First-principles data

Crystal & Space group & System & Functional & Remark & Result \\
\hline
half-Heusler PtSbYb & - & neutral Sb on the Pt site, simulation box of 24 atoms & r2SCAN & doubtful & density of states within about 0.4 eV of the Fermi level 5.239 states/eV per atom \\
(10$\bar{1}$0)-oriented hexagonal Al$_3$Ca$_3$Ge$_2$Pd surface & P$\bar{6}$2m, #189 & slab thickness = 12.0 Å & r2SCAN & - & density of states within about 0.2 eV of the Fermi level 0.514 states/eV per atom \\
cubic O$_3$Sr$_4$ & P$\bar{4}$3m, #215 & - & AM05 & - & shear modulus (Hill average) 12.89 GPa; Young's modulus (Hill average) 35.45 GPa; elastic constant C11 53.82 GPa; elastic constant C12 44.15 GPa; elastic constant C44 24.23 GPa; Poisson's ratio (Hill average) 0.375 \\
S$_8$TiZr$_3$ & - & As on the S site (next to 1 Ti and 2 Zr) in a sheet, 1 of 24 replaced & HSE06 & - & theoretical widest gap near the Fermi level 1.086 eV; theoretical gap between filled and empty levels 0.000 eV \\
orthorhombic At$_3$CaCs & Cmcm, #63 & - & AM05 & doubtful: it includes the strain energy of another functional's geometry & formation energy -1.57 eV/atom \\
trigonal CsLi$_2$Mo$_2$O$_8$Rb & P3, #143 & - & PBEsol & - & formation energy -2.18 eV/atom \\
tetragonal Co$_2$Si$_2$Y & I4/mmm, #139 & - & PET-OMAD-S (machine-learned potential) & - & volume 14.2 Å³/atom \\
(101)-oriented tetragonal Al$_5$RhRu$_4$ surface & P4/m, #83 & slab thickness = 10.8 Å & HSE06 & - & density of states within about 0.2 eV of the Fermi level 0.359 states/eV per atom \\
tetragonal AlCu$_2$InNi$_2$Ti$_2$ & P$\bar{4}$m2, #115 & - & r²SCAN+rVV10 & - & density of states within about 0.4 eV of the Fermi level 0.484 states/eV per atom \\
hexagonal Al$_3$Ge$_2$PdSr$_3$ & P$\bar{6}$2m, #189 & - & HSE06 & - & elastic Debye temperature 326.0 K \\
(10$\bar{1}$0)-oriented hexagonal Al$_3$Mg$_2$Rh surface & P6$_3$/mmc, #194 & slab thickness = 9.1 Å & HSE06 & doubtful & density of states within about 0.2 eV of the Fermi level 0.359 states/eV per atom \\
(010)-oriented monoclinic Al$_4$As$_4$InP surface & Cm, #8 & slab thickness = 8.1 Å & PBEsol & - & ionization potential 5.37 eV \\
orthorhombic Hf$_3$In$_6$Rh$_4$Sc$_3$ & Amm2, #38 & - & r2SCAN & doubtful & energy of mixing from Hf3Rh2In3 and Sc3Rh2In3 in the P-62m structure -2.305 meV/atom \\
MnHfAs2O8 & I-4m2 & neutral O vacancy (3-fold site), 36-atom cell & PBEsol+DMFT & not the ground state & largest lasting moment of a d shell in the paramagnet 4.863 μB; largest instantaneous moment of a d shell 4.877 μB \\
Hf6HgBiPb & P-6 & - & r²SCAN+rVV10 & doubtful & energy of mixing from Hf6HgBi2 and Hf6HgPb2 in the P-62m structure -1.447 meV/atom \\
SrCa4Mg & P4/mmm & (101) surface, 11.6 Å film & HSE06 & - & density of states within about 0.2 eV of the Fermi level 0.947 states/eV per atom \\
orthorhombic B$_4$N$_3$P & Imm2, #44 & - & r²SCAN+rVV10 & - & formation energy -0.79 eV/atom \\
orthorhombic silver indium ditelluride (AgInTe$_2$) & Pna2$_1$, #33 & (010) surface plane, slab thickness = 4.5 Å & LDA & - & ionization potential 5.57 eV \\
hexagonal KLiS & P6$_3$/mmc, #194 & Cl on the S site, 1 of 8 replaced & PBEsol & - & substitution energy 0.88 eV \\
(001)-oriented triclinic IrNb$_4$Ru$_5$ surface & P$\bar{1}$, #2 & slab thickness = 12.2 Å & HSE06 & - & density of states within about 0.2 eV of the Fermi level 0.484 states/eV per atom \\
La4SnPbGe4 & P4/m & - & MS-PBEl & - & density of states within about 0.4 eV of the Fermi level 0.445 states/eV per atom; energy of mixing from La2SnGe2 and La2PbGe2 in the P4/mbm structure -0.506 meV/atom \\
orthorhombic SeSi$_2$ & Cmcm, #63 & freestanding sheet, N = 2 layers & r2SCAN & - & electron affinity 4.64 eV \\
Mn2IrAl & F-43m & - & LDA & - & density of states within about 0.2 eV of the Fermi level 1.498 states/eV per atom; mean Fermi velocity 1.516 10⁵ m/s; spin polarisation near the Fermi level -34.58 %; largest spin moment on one atom 3.138 μB \\
BaNiGa3 & I4mm & (100) surface, 11.0 Å film & SevenNet-l3i5 (machine-learned potential) & - & surface energy 0.51 J/m2 \\
tetragonal Ag$_5$Cu$_3$ & P4mm, #99 & Zn on the Cu site (site 1 of 3), 1 of 12 replaced & PET-OMat-S (machine-learned potential) & - & substitution energy -0.38 eV \\
monoclinic O$_4$WY & C2/c, #15 & - & LDA+U & - & density of states within about 0.4 eV of the Fermi level 0.474 states/eV per atom \\
(110)-oriented monoclinic Ag$_2$Cu$_3$F$_8$ surface & C2/m, #12 & slab thickness = 5.1 Å & r2SCAN & - & magnetic moment 0.23 μB/atom \\
tetragonal Ge$_2$Se$_8$SiSn & P$\bar{4}$, #81 & neutral native Sn interstitial, simulation box of 48 atoms & DD-r²SCANH & - & theoretical widest gap near the Fermi level 2.358 eV; theoretical gap between filled and empty levels 2.358 eV \\
HfSnTe2 & P4mm, #99 & - & LDA & - & density of states within about 0.4 eV of the Fermi level 0.664 states/eV per atom \\
(010)-oriented monoclinic Cu$_2$MgSe$_3$SiTe surface & Cm, #8 & slab thickness = 12.2 Å & r2SCAN & - & ionization potential 5.58 eV \\
orthorhombic Al$_3$Pd$_5$ & Pbam, #55 & Au on the Pd site (next to 5 Al and 7 Pd), 1 of 20 replaced & r²SCAN+SOC & - & density of states within about 0.4 eV of the Fermi level 0.332 states/eV per atom \\
(10$\bar{1}$0)-oriented hexagonal AsMgRu surface & P$\bar{6}$2m, #189 & slab thickness = 17.3 Å & PBEsol & - & work function 4.22 eV \\